First-principles data

compound & symmetry & system & functional & volume [Å³ per atom] \\
\hline
AlAs$_4$BGaIn & Pm & at p = 3 GPa & r2SCAN+D3(BJ)-ATM & 20.6 \\
titanium tin selenide (TiSn$_2$Se$_6$) & C2/m & - & optB88-vdW & 25.4 \\